DFT results

Crystal	Symmetry	Functional	Result
GdC2	I4/mmm, #139	DFT (r2SCAN)	colour CIELAB (L*) 83; colour CIELAB (a*) -5; colour CIELAB (b*) 8; colour CIELAB (C*) 10
Sn2PdSc	P4/mmm, #123	DFT (r2SCAN)	interband ε2 (3 eV) 14; interband ε2 (5 eV) 8.7
CuPtRhNb	I-4m2, #119	DFT (r2SCAN)	bulk modulus 244 GPa
Na2CuSnSe4	I-4	r2SCAN+rVV10	effective density of valence states at 300 K 1.9e+19 per cm³; distance to the next valence band of its spin 0.59 eV; distance to the valence top of the other spin 0.40 eV
MgB12C2	Imma	DFT (r2SCAN)	volume 7 Å³/atom
Zn2Ni	Pnma, #62	DFT (r2SCAN)	resistivity times mean free path along worst axis 19.7 ×10⁻¹⁶ Ω m²
NaK3Te2	Ibam, #72	r2SCAN+rVV10	volume 38 Å³/atom
PtTa2S5	Cmcm, #63	r2SCAN+rVV10	states at the Fermi level per eV per atom of its element (Pt 5d) 0.13; states at the Fermi level per eV per atom of its element (Ta 5d) 0.21; states at the Fermi level per eV per atom of its element (S 3p) 0.044
NbBaAs	P4/nmm, #129	r2SCAN+rVV10	mean Bader charge (Ba) 0.91 e; mean Bader charge (Nb) 0.67 e; mean Bader charge (As) -1.58 e
SbO2F	Cc, #9	DFT (r2SCAN)	gap slope with pressure 64.5 meV/GPa; calculated gap slope with log volume -4.30 eV; hydrostatic bulk modulus 66.7 GPa
Y3La2Se4	Immm, #71	r2SCAN+rVV10	volume 27 Å³/atom
CrLa2Si2	C2/m, #12	DFT (r2SCAN)	largest spin moment within a sphere 3.45 μB